Calculations on the (11-20) surface of ZrC (R3m) (4.9 Å film) with DFT (PBE) yield an electron work function of 3.02 eV. Experiment gives ZrC (Fm-3m) a work function of 3.8 eV.